{"compound": "a-InGaZnO4 obtained at a quenching rate of 270 K ps⁻¹", "system": "Ga atom (bonded to 4 O; 3.71 Å from the defect) at an O vacancy (charge 0; the missing O was bonded to 1 In and 3 Zn; nearest metals In at 1.4 Å, Zn at 1.7 Å, Zn at 2.1 Å, Zn at 2.4 Å and Ga at 3.7 Å)", "method": "LAK on r2SCAN geometries", "remark": "such values missed their lab check; a learned potential made the glass; the sign means little, as η is near 1", "quadrupole coupling C_Q of ⁷¹Ga [MHz]": 11.4}